AlTi₂HfN (110) surface (Cmcm, no. 63), 6.0 Å thick film
functional: r²SCAN+SOC
remark: doubtful: it includes the strain energy of another functional's geometry
E_surf: 2.42 J m⁻²

InAu₂Lu₂ (100) surface (P4/mbm, no. 127), 11.6 Å thick film
functional: rMS-RPBEl
remark: doubtful: it includes the strain energy of another functional's geometry
E_surf: 1.37 J m⁻²

Cu₅Pd₆V (010) surface (Cmmm, no. 65), 17.5 Å thick film
functional: r²SCAN
E_surf: 1.64 J m⁻²

Sr2Ag2Ge (C2/c), (010) surface, 8.9 Å film
functional: HSE
remark: doubtful: it includes the strain energy of another functional's geometry
E_surf: 0.66 J m⁻²

HgCaBr₂ (112̄0) surface (R3̄m, no. 166), 8.3 Å thick film
functional: HSE
E_surf: 0.17 J m⁻²

NiCo₂Fe₂ (110) surface (I4mm, no. 107), 6.9 Å thick film
functional: r²SCAN
E_surf: 2.42 J m⁻²

RhTiSi (100) surface (Pnma, no. 62), 12.4 Å thick film
functional: r²SCAN
E_surf: 2.52 J m⁻²

ZnHgMgS₃ (100) surface (Imm2, no. 44), 7.9 Å thick film
functional: PBEsol+D3(BJ)+U
remark: doubtful: it includes the strain energy of another functional's geometry
E_surf: 0.65 J m⁻²

La3RhPt2Sn3 (P-62m), (10-10) surface, 13.1 Å film
functional: PET-MAD-S 1.6 (machine-learned potential)
E_surf: 1.10 J m⁻²

Mg2Sc2Pd (I4/mmm), (110) surface, 4.6 Å film
functional: r²SCAN
E_surf: 1.07 J m⁻²

rutile WO₂ (101) surface, 7.1 Å thick film
functional: r²SCAN
remark: doubtful: the cells may differ in a second way, such as a distortion that only some of them made, so their differences needn't come from the stated change
E_surf: 1.68 J m⁻²

B1 ZrN (001) surface, 6.8 Å thick film
functional: GGA-PBEsol
E_surf: 1.60 J m⁻²